Calculated properties

At the HSE06 level, PbGe5Se6 [P-62m] shows a density of states within about 0.4 eV of the Fermi energy of 0.086 states/eV per atom.
At the HSE06 level, ZrTi2Nb6(0 1 0) surface [C2/m] (6.9 Å thick layer) shows a calculated energy gap of 0.0 eV.
According to PBEsol, VCrFe2(1 1 0) surface [F-43m] (8.0 Å thick layer) has an average nearest-neighbor distance ⟨d_NN⟩ of 2.364 Å, a distance between the top and bottom atomic planes of the slab of 5.984 Å and a shortest nearest-neighbor distance of 2.319 Å.
According to r2SCAN, ordered InAs0.6Sb0.4(1 0 0) surface [C2/m] (9.3 Å thick layer) has a work function φ of 4.6 eV.